DFT results

LAK on r²SCAN geometries run on low-density amorphous InGaZnO4 (5.53 g/cm³), O atom (bonded to 1 In and 2 Ga; 2.78 Å from the defect) at an O vacancy holding two H (charge 0; as two H on metals; the missing O was bonded to 3 In and 1 Ga; nearest metals Ga at 1.9 Å, In at 2.3 Å, In at 2.4 Å, In at 2.8 Å and In at 3.6 Å) (remark: such values missed their lab check; a learned potential made the glass; includes a lasting rearrangement of the glass) finished: ¹⁷O C_Q = 5.18 MHz
r2SCAN meta-GGA run on amorphous In-Ga mixed oxide with a molar In-to-Ga ratio of 1:5, O atom (bonded to 3 Ga; 3.49 Å from the defect) at an O vacancy holding two H (charge +2; as one H on metal and a hydroxyl; the missing O was bonded to 3 Ga; nearest metals Ga at 2.0 Å, Ga at 2.2 Å, Ga at 2.6 Å, Ga at 3.2 Å and Ga at 3.4 Å) (remark: such values missed their lab check; a learned potential made the glass) finished: ¹⁷O C_Q = 6.78 MHz, quadrupolar asymmetry parameter ηQ = 0.19
LAK on r²SCAN geometries run on amorphous In-Zn oxide (In:Zn = 1:3), O atom (bonded to 4 Zn; 3.09 Å from the defect) at an O vacancy holding one H (charge -1; as H on metal; the missing O was bonded to 4 Zn; nearest metals Zn at 1.3 Å, Zn at 1.7 Å, Zn at 1.7 Å, Zn at 2.8 Å and In at 3.3 Å) (remark: such values missed their lab check; a learned potential made the glass; it may ionize in a larger cell; metals trap two of the electrons, and in HSE06 such forms are almost never as stable as charge +1; includes a lasting rearrangement of the glass) finished: ¹⁷O C_Q = 1.91 MHz
r2SCAN meta-GGA run on amorphous In-Ga mixed oxide with a molar In-to-Ga ratio of 3:1, O atom (bonded to 2 In and 1 Ga; to 3 In and 1 Ga without the defect; 2.92 Å from the defect) at interstitial H (charge +1; as a hydroxyl; nearest metals In at 2.4 Å, Ga at 2.7 Å, In at 2.7 Å, In at 2.8 Å and In at 2.9 Å) (remark: such values missed their lab check; a learned potential made the glass) finished: ¹⁷O C_Q = 2.99 MHz, quadrupolar asymmetry parameter ηQ = 0.79
r²SCAN with semicore states run on a-In–Ga–Zn–O with cation ratio In:Ga:Zn = 3:1:2, O atom (bonded to 3 In and 1 Zn at 1.93 to 2.30 Å), defect-free, quenched sample 1 (remark: such values missed their lab check; a learned potential made the glass; the sign means little, as η is near 1) finished: ¹⁷O C_Q = 1.99 MHz
HSE06 on r²SCAN geometries run on amorphous In-Zn mixed oxide with a molar In-to-Zn ratio of 1:1, O atom (bonded to 3 In and 1 Zn at 1.96 to 2.34 Å), defect-free, quenched sample 4 (remark: such values missed their lab check; a learned potential made the glass) finished: ¹⁷O C_Q = 2.98 MHz
LAK on r²SCAN geometries run on a-In–Ga–Zn–O with cation ratio In:Ga:Zn = 2:1:2, O atom (bonded to 2 In, 1 Ga and 1 Zn; 2.90 Å from the defect) (the higher in coupling of 2 such) at an O vacancy holding one H (charge +1; as H on metal; the missing O was bonded to 2 In and 2 Zn; nearest metals Zn at 1.8 Å, Zn at 1.9 Å, In at 2.2 Å, In at 2.6 Å and Ga at 3.4 Å) (remark: such values missed their lab check; a learned potential made the glass) finished: ¹⁷O C_Q = -1.65 MHz
LAK on r²SCAN geometries run on amorphous In-Ga-Zn oxide (In:Ga:Zn = 1:2:1), O atom (bonded to 1 In, 1 Ga and 1 Zn; to 1 In, 1 Ga and 2 Zn without the defect; 3.39 Å from the defect) at interstitial H (charge +1; as a hydroxyl; nearest metals Zn at 2.4 Å, In at 2.6 Å, In at 2.6 Å, Ga at 2.9 Å and Ga at 3.0 Å) (remark: such values missed their lab check; a learned potential made the glass) finished: ¹⁷O C_Q = 4.93 MHz
LAK on r²SCAN geometries run on a-In–Ga–Zn–O with cation ratio In:Ga:Zn = 4:2:3, O atom (of a hydroxyl; neighbours In at 2.17 Å (which has 5 O), In at 2.32 Å (6 O), In at 2.34 Å (6 O); H at 0.974 Å; 0.97 Å from the defect) at interstitial H (charge +1; as a hydroxyl; nearest metals Zn at 2.4 Å, In at 2.4 Å, In at 2.7 Å, In at 2.8 Å and In at 3.0 Å) (remark: such values missed their lab check; a learned potential made the glass) finished: ¹⁷O C_Q = -6.66 MHz, quadrupolar asymmetry parameter ηQ = 0.21